Compound	System	Theory	Remark	Kinetic energy of the departing fragment along the normal (at 183.6 fs) [eV]	Kinetic energy of the departing fragment along the normal (at 226.28 fs) [eV]	Kinetic energy of the departing fragment along the normal (at 308.32 fs) [eV]	Kinetic energy of the departing fragment along the normal (at 386.67 fs) [eV]
fluorinated monoclinic HfO2(-111), with 18.3 F per nm²	recoil ejection of HfF from the surface, kick 25° from the outward normal at a random open azimuth to the group HfF as a whole, which has 3 Hf-O and 4 Hf-F bonds to the surface and whose Hf lies 1.78 Å below the highest atom, 1.31 nm² cell at 0 K, one trajectory after a recoil of 13.0 eV, the departing fragment being the kicked atoms with any ligands that hung on them, less any that have broken away	r2SCAN molecular dynamics	may be off, as the trajectory didn't conserve energy well	1.15	1.29	0.32	0.51